{"compound": "Mn₆Bi₃Se₂S", "space_group": "C2/m, No. 12", "method": "r²SCAN", "remark": "not the ground state", "energy of formation [eV per atom]": -0.41}
{"compound": "cubic CaF₂", "system": "-1% strain applied along the [110] axis", "method": "PBEsol", "energy relative to the unstrained cell [meV/atom]": 0.408, "uniaxial stress, positive in tension [GPa]": -0.987}